DFT results

Q: What does GGA-PBEsol give for the (11-20) surface of Ba2SrCa [R3m] (6.2 Å film) (remark: doubtful: the cells may differ in a second way, such as a distortion that only some of them made, so their differences needn't come from the stated change)?
A: The surface energy is 0.42 J/m2.

Task: estimate the MGGAC result for Fe3Ti2Sb2 [R3m].
Answer: theoretical widest gap near the Fermi level 1.144 eV and theoretical gap between filled and empty levels 1.144 eV

Task: estimate the GGA-PBEsol result for the (11-20) face of FeMn [P-6m2] (film 8.5 angstroms in thickness) (remark: doubtful).
Answer: work function 4.06 eV

Task: estimate the HSEsol result for a neutral Cl vacancy (site 1 of 3) in a sheet of AgCoCl3 (20-atom cell) (remark: not the ground state).
Answer: theoretical widest gap near the Fermi level 2.913 eV, theoretical gap between filled and empty levels 2.913 eV, net spin moment of the cell 11 μB and largest spin moment on one atom 2.635 μB

Task: estimate the HLE17 result for BaScIrO6 [P312].
Answer: density of states within about 0.4 eV of the Fermi level 0.432 states/eV per atom, spin polarisation near the Fermi level 82.19 % and largest spin moment on one atom 1.011 μB

Q: What does r²SCAN give for the (010) surface of SrGa2Al [Pnma] (10.4 Å film)?
A: The mean distance to the nearest neighbour is 2.716 Å, the distance between the film's outermost nuclei is 8.551 Å and the shortest distance between two atoms is 2.467 Å.

Task: estimate the r²SCAN+SOC result for the (001) face of InRuZr [Cmcm] (film 11.0 angstroms in thickness).
Answer: density of states within about 0.2 eV of the Fermi level 0.852 states/eV per atom

Task: estimate the HSE result for IrRaNaH6 [F-43m].
Answer: lattice constant a 7.964 Å, density 5.881 g/cm³, mean distance to the nearest neighbour 1.931 Å and shortest distance between two atoms 1.674 Å